Computed values

Crystal; Space group; System; Functional; Result
tetragonal Ti4C; I41/amd; at the lattice parameters of V4C; r²SCAN; density of states within about 0.2 eV of the Fermi level 0.829 states/eV per atom
Mo4W5; P-3m1; +3% shear strain between [1-100] and [0001]; r²SCAN+rVV10+SOC; "density of states within about 0.2 eV of the Fermi level 0.464 states/eV per atom; energy relative to the unstrained cell 6.695 meV/atom; shear stress 4.690 GPa"
tetragonal SnCd2Mg; P4/mmm; -; LAK; density of states within about 0.2 eV of the Fermi level 0.396 states/eV per atom
cubic SnPdSc; F-43m; at the lattice parameters of ScNiSn; HSE; "density of states within about 0.2 eV of the Fermi level 0.669 states/eV per atom; mean Fermi velocity 4.678 10⁵ m/s"
NbTiMo2; Imm2; on the lattice of NbWMo2; r²SCAN; "density of states within about 0.2 eV of the Fermi level 0.867 states/eV per atom; mean Fermi velocity 4.191 10⁵ m/s; Drude plasma energy (mean over directions) 5.756 eV; resistivity times mean free path, ρλ (mean over directions) 8.177 10⁻¹⁶ Ω m²"
trigonal TiHfSe2Te2; P-3m1; under uniaxial strain of +1.5% in the [11-20] direction; optB88-vdW; "density of states within about 0.2 eV of the Fermi level 0.486 states/eV per atom; energy relative to the unstrained cell 1.591 meV/atom; uniaxial stress, positive in tension 1.266 GPa"
tetragonal CuAu6; P4/mmm; -; LDA (VWN); density of states within about 0.2 eV of the Fermi level 0.280 states/eV per atom
trigonal Al3Cu2Ti3; P3m1; -; DFT-LDA; "density of states within about 0.2 eV of the Fermi level 0.928 states/eV per atom; largest spin moment on one atom 0.000 μB"
Mo2C; P-3m1; on the lattice of Ta2C; r²SCAN; "density of states within about 0.2 eV of the Fermi level 0.590 states/eV per atom; mean Fermi velocity 5.494 10⁵ m/s; Drude plasma energy (mean over directions) 6.055 eV; Drude plasma energy (in the basal plane) 5.667 eV; Drude plasma energy (along c) 6.763 eV; resistivity times mean free path, ρλ (mean over directions) 8.129 10⁻¹⁶ Ω m²"
orthorhombic Al4Cu2Pt; Cmmm; -; rSCAN; density of states within about 0.2 eV of the Fermi level 0.178 states/eV per atom
rock-salt HfN; -; [001]–[110] shear strain: +3.6%; vdW-DF3-opt2; "density of states within about 0.2 eV of the Fermi level 0.301 states/eV per atom; mean Fermi velocity 10.80 10⁵ m/s; energy relative to the unstrained cell 5.791 meV/atom; shear stress 4.322 GPa"
tetragonal AlRhMo2; P4/mmm; -; r²SCAN; "density of states within about 0.2 eV of the Fermi level 0.575 states/eV per atom; mean Fermi velocity 3.682 10⁵ m/s"